Compound & Symmetry & System & Theory & Result & experiment \\
\hline
4H-SiC & - & - & r2SCAN & formation energy -0.30 eV per atom & formation enthalpy = -66.6 kJ/mol (4H) \\
Zn2TeSe & No. 115 & (112) face & the study of adsorption in HSE06 (starting from r²SCAN+rVV10's structures) & CO adsorption energy (HSE06) -0.22 eV & - \\
LaPt6Ga4 & No. 187 & - & r2SCAN & net magnetization 0.00 μB per atom & - \\
Ca2Cu12Zn5 & No. 166 & - & r2SCAN & surface energy for the energetically favored orientation and termination 1.00 J m-2; work function Φ for the most stable facet and termination 2.29 eV & - \\
KHo(CO3)2 & C2/c & - & the study of doping limits (r²SCAN, against HSE06's band edges) & p-type dopability limit above the valence band edge 0.89 eV & - \\
CePt2In6Sn & No. 139 & - & r²SCAN+rVV10 & formation energy -0.60 eV per atom & - \\
Ag8InGa7Te8S8 & No. 1 & - & HSEsol & net magnetization 0.00 μB per atom & - \\
Ga15Mo8BO48 & No. 42 & - & r²SCANh & calculated E_g 1.95 eV & - \\